Mn on Ni's site in NiAl (Pm-3m) was studied in RPBE (remark: not checked against measurements; it's magnetic in only some functionals), where its formation energy relative to that of Mn's most stable site (extreme Ni-rich limit, where a native defect costs no energy) equals 1.22 eV, its formation energy relative to that of Mn's most stable site (extreme Al-rich limit, where a native defect costs no energy) equals 0.00 eV and its formation energy relative to that of Mn's most stable site (chemical potentials midway between their two extremes) equals 0.31 eV.
Within PBEsol, a Mn-for-Ni substitution (MnNi) in NiSi (Pnma) (remark: not checked against measurements) is found to have a formation energy relative to that of Mn's most stable site (extreme Ni-rich limit, where a native defect costs no energy) of 0.14 eV, a formation energy relative to that of Mn's most stable site (extreme Si-rich limit, where a native defect costs no energy) of 0.00 eV and a formation energy relative to that of Mn's most stable site (chemical potentials midway between their two extremes) of 0.00 eV.
Within RPBE, a Mn-for-Si substitution (MnSi) in CoSi (P213) (remark: not checked against measurements) is found to have a formation energy relative to that of Mn's most stable site (extreme Co-rich limit, where a native defect costs no energy) of 0.00 eV, a formation energy relative to that of Mn's most stable site (extreme Si-rich limit, where a native defect costs no energy) of 2.36 eV and a formation energy relative to that of Mn's most stable site (chemical potentials midway between their two extremes) of 0.64 eV.
Within r²SCAN, interstitial Mn in CoSi2 (Fm-3m) (remark: not checked against measurements) is found to have a formation energy relative to that of Mn's most stable site (extreme Co-rich limit, where a native defect costs no energy) of 0.00 eV, a formation energy relative to that of Mn's most stable site (extreme Si-rich limit, where a native defect costs no energy) of 0.00 eV and a formation energy relative to that of Mn's most stable site (chemical potentials midway between their two extremes) of 0.00 eV.
A Mn-for-Al substitution (MnAl) in RuAl (Pm-3m) was studied in PBEsol (remark: not checked against measurements), where its formation energy relative to that of Mn's most stable site (extreme Ru-rich limit, where a native defect costs no energy) equals 0.00 eV, its formation energy relative to that of Mn's most stable site (extreme Al-rich limit, where a native defect costs no energy) equals 0.70 eV and its formation energy relative to that of Mn's most stable site (chemical potentials midway between their two extremes) equals 0.00 eV.